crystal & system & functional & shortest bond length Cu-Cu [Å] & longest bond length Cu-Cu [Å] & bond length Cu-C (to the adsorbate) [Å] \\
\hline
clean Cu(111) & surface Cu atom (bonded to 9 Cu, and to C of the adsorbate; level with the adsorbate-free surface's top heavy atom; one of 2 alike) beside intact adsorbed 3-hexyne, 0.67 nm⁻² coverage & r2SCAN+rVV10 & 2.52 & 2.56 & 2.06 \\